Simulation summary

NiPtIr12 in P-1 by GFN1-xTB (tight binding) -> V/N 15.4 Å³/atom
PrAgO3 in R-3c by SevenNet-0 (machine-learned potential) -> V/N 13.5 Å³/atom
In2GeF4 in I4/mmm by LDA -> V/N 15.7 Å³/atom
tetragonal CuAuSn in No. 139, uniaxial strain ∥ [100]: +3.6% by HSE -> V/N 18.5 Å³/atom
orthorhombic Zn$_2$SSe in No. 36 by GGA-PBEsol -> V/N 20.8 Å³/atom
tetragonal Ir$_3$Co in No. 139, uniaxial strain ∥ [001]: -1% by GGA-PBEsol -> V/N 13.1 Å³/atom
Ag2CuF4 in Cmce, +0.5% biaxial strain in the (001) plane by SevenNet-0 (machine-learned potential) (remark: doubtful: it relaxed to a cell whose proportions differ from the given one's by over 8%) -> V/N 16.2 Å³/atom
CsRbIrCl4Br2 in I-4m2 by GGA-PBEsol -> V/N 29.0 Å³/atom